First-principles data

compound, case, method, remark, ¹³C isotropic hyperfine parameter a_iso [MHz], dipolar ¹³C hyperfine coupling constant T (A∥ = a_iso + 2T) [MHz], site spin magnetisation (Voronoi-cell integration) [electrons]
beta-SiC, "Si vacancy defect, 3C polytype, charge +1, spin 1/2, about C2v symmetry, nucleus: C with 3 Si at 1.84 to 1.85 Å, with the most spin, mean of 2 alike", PBEsol on HSE06 geometries, "a lower, rearranged state exists; the state is in doubt; may be spin-contaminated", 72.8, 40.7, 0.473